DFT results

(001) surface of monoclinic HfO2, hydroxylated with 7.6 bridging OH per nm², reaction O-H* + (O)2GaMe* → (O)3Ga* + CH4 (later ligand exchange; following O-H* + GaMe3 → O-GaMe2* + CH4 and then O-H* + O-GaMe2* → (O)2GaMe* + CH4; the grafted Ga is bonded to three O of the surface), computational cell spanning 1.06 nm^2
functional: r²SCAN+rVV10
remark: may be largely strain
newly formed Ga–O bond distance in the final state: 1.80 Å